First-principles data

threefold-coordinated Ga with a dangling bond, bonded to two As and one O, near the interface of Al2O3 on the Ga-terminated GaAs(001) surface, 0.5 Å into the GaAs from interface 2, the lower cation-terminated (001) face of GaAs against Al2O3, total charge 0, reaction: among the atoms of Ga• + HCl, a step that breaks Ga-As, O-Al, O-Al and O-H and forms Ga-H, Al-O and O-Al by HSE06 hybrid DFT (remark: one path at one site in one model; an end point may not be fully relaxed; may include a change elsewhere in the stack; the path dips below its end; not checked against measurements) → EFS − E(DB⁰) − E(HCl, gas) 0.13 eV
4-atom ruthenium cluster supported on hydroxylated α-Al2O3(0001) bearing 15.3 bridging OH per square nanometre, lowest form found, unreacted with the surface by HSE06+D3(BJ)//r2SCAN+rVV10 (remark: the same calculation in r2SCAN+rVV10 missed its lab check; its magnetic state differs between methods; the flat form isn't level) → per-atom atomisation energy of the adsorbed cluster into gas-phase atoms, leaving the clean slab 2.56 eV, E_frag (2 + 2 atoms, fragments adsorbed) 2.57 eV
a-TiO2 slab with 4.1 surface OH per nm², reaction [C5H13O2Si]* + Ru(tmm)(CO)3 → [C5H13O2Si]Ru(tmm)(CO)2* + CO (Ru(tmm)(CO)3 = tricarbonyl(trimethylenemethane)ruthenium) at a full inhibitor layer of trimethoxy(propyl)silane (bound by Si(nPr)(OMe)3 + H* → SiC5H13O2* + CH4O; 2.0 per nm²), 1.46 nm² cell, gas at 10 Pa by transition-state theory on ωB97M-V//r2SCAN+rVV10 (remark: not checked against measurements; an unconfirmed saddle; one patch of a glass that a learned potential made; with estimated vibrations) → log10 of the site-normalized net reaction rate in s⁻¹ at 150 °C, with competing channels neglected -11.8, log10 of the site-normalized net reaction rate in s⁻¹ at 250 °C, with competing channels neglected -9.7, log10 of the site-normalized net reaction rate in s⁻¹ at 350 °C, with competing channels neglected -8.3
SiC (P6_3mc), brittle cleavage on a (0001) plane containing an interstitial hydrogen layer, 4H polytype, 24.4 H per nm² or 2 per primitive cell of the plane, neutral cell, cut between atomic planes 1.89 Å apart, with Si outermost on one side and C on the other, with H on the relaxed surface after cleaving, on the side cut with C outermost by r2SCAN meta-GGA → Bader charge on H 0.01 e, minimum H-C distance 1.101 Å, vertical position of H with respect to the outermost host atom (positive outward) 1.10 Å
manganese–cobalt neutral-atom pair in isolation, lowest electronic state found, relative to the separate atoms by scalar-relativistic MP2 (remark: not checked against measurements; less sure, as one determinant describes the pair poorly) → two-body interaction energy at 1.8 Å separation 1.996 eV
amorphous In-Zn mixed oxide with a molar In-to-Zn ratio of 2:1, O atom (bonded to 4 In; 3.04 Å from the defect) at interstitial H (charge -1; as a hydroxyl; nearest metals In at 2.3 Å, Zn at 2.3 Å, In at 2.4 Å, In at 2.5 Å and In at 2.9 Å) by r2SCAN meta-GGA (remark: such values missed their lab check; a learned potential made the glass; it may ionize in a larger cell; metals trap two of the electrons, and in HSE06 such forms are almost never as stable as charge +1; includes a lasting rearrangement of the glass) → ¹⁷O quadrupole coupling constant (C_Q) -1.87 MHz, electric field gradient asymmetry parameter 0.84
gas-phase dissociative electron attachment e⁻ + GeCpMe3 → GeCpMe2 + CH3⁻ by ωB97M-V//ωB97X-D3(BJ) (remark: not checked against measurements) → minimum energy thermochemically required for the reaction at 0 K 3.36 eV
a-HfO2 slab with 6.7 surface OH per nm², reaction CH3O3S* + H* → MeSO3H at a full inhibitor layer of methanesulfonic acid (bound by MeSO3H + OH* → CH3SO3* + H2O; 4.2 per nm²), 1.19 nm² cell by optB88-vdW//r2SCAN+rVV10 (remark: r2SCAN+rVV10 missed its lab check on layers' densities and losses; one patch of a glass that a learned potential made) → reaction energy to the separated products 2.21 eV
the reaction Al(CH3)2Cl* → Al(CH3)Cl* + CH3* on Al-terminated θ-CuAl2(001) precovered with 2.2 acac per nm², 1.83 nm² cell, acac: acetylacetonate by r2SCAN+rVV10//rev-vdW-DF2 (remark: the same calculation in rev-vdW-DF2 missed its lab check on clean surfaces' barriers; the surface itself rearranges; the layer has a lower arrangement that the search missed) → activation energy (Ea) relative to the adsorbed reactant state 0.76 eV
Hf0.5Zr0.5O2 in the tetragonal P42/nmc structure with Be replacing 9.38% of the cations, charge-balanced by vacancies on 4.69% of the O sites, stress-free, one quasi-random Zr15Hf14Be3O61 cell by HSE06 hybrid DFT (remark: not checked against measurements; the tetragonal cell is distorted, and is tetragonal only on average) → ε∞ (mean) 4.37
c-Si, Au on a lattice site (AuSi), charge +1, no free-carrier scattering by r2SCAN + T-matrix and Boltzmann transport (remark: this method missed its lab check on dopants that give free carriers; rough, as its electronic state depends on the k-points; rough, as an atom is too loosely held to be harmonic; sensitive to a small gap between the defect's levels) → n_defect for a 10% reduction in κL at 300 K 1.1e+17 cm⁻³, n_defect for a 50% reduction in κL at 300 K 8.8e+18 cm⁻³
amorphous Ga-Zn mixed oxide with a molar Ga-to-Zn ratio of 1:1, O atom (bonded to 2 Ga and 2 Zn; 2.74 Å from the defect) at interstitial H (charge -1; as a hydroxyl; nearest metals Ga at 2.4 Å, Ga at 2.5 Å, Zn at 2.5 Å, Ga at 2.7 Å and Ga at 2.9 Å) by LAK on r2SCAN geometries (remark: such values missed their lab check; a learned potential made the glass; metals trap two of the electrons, and in HSE06 such forms are almost never as stable as charge +1; includes a lasting rearrangement of the glass) → ¹⁷O quadrupole coupling constant (C_Q) -2.72 MHz
amorphous oxide with a metal composition of In:Ga:Zn = 3:2:1, In atom (bonded to 6 O; 3.60 Å from the defect) at interstitial H (charge +1; as a hydroxyl; nearest metals In at 2.4 Å, In at 2.6 Å, Ga at 2.6 Å, Ga at 2.6 Å and Zn at 2.7 Å) by LAK on r2SCAN geometries (remark: such values missed their lab check, which had only other elements; a learned potential made the glass) → ¹¹⁵In C_Q 52 MHz
gas-phase ion-pair dissociation e⁻ + FeH(CO)3 → Fe(CO)3⁺ + H⁻ + e⁻ by PBE0-D3(BJ)//ωB97X-D3(BJ) (remark: not checked against measurements) → minimum energy thermochemically required for the reaction at 0 K 8.98 eV
clean NiAl(110), surface Al atom (bonded to 6 Ni and 4 Al, and to In of the adsorbate; 0.1 Å below the adsorbate-free surface's top heavy atom; one of 2 alike) beside reacted InMe3 (split into C2H6In (on Al and Ni) and CH3 (on Al and Ni)), coverage 1.08 per nm² by RPBE ΔSCF on r2SCAN+rVV10 geometries (remark: its lab check passed, but had no case like this; other products may be lower) → Al 2p3/2 binding energy shift relative to the substrate peak -0.01 eV
amorphous oxide with a metal composition of In:Ga:Zn = 1:3:2, Ga atom (bonded to 4 O; 3.94 Å from the defect) at an O vacancy (charge +2; the missing O was bonded to 1 In, 1 Ga and 1 Zn; nearest metals Zn at 1.7 Å, Ga at 2.0 Å, In at 2.3 Å, Ga at 2.6 Å and Ga at 2.8 Å) by HSE06 on r2SCAN geometries (remark: such values missed their lab check; a learned potential made the glass) → ⁷¹Ga quadrupole coupling constant (C_Q) -15.6 MHz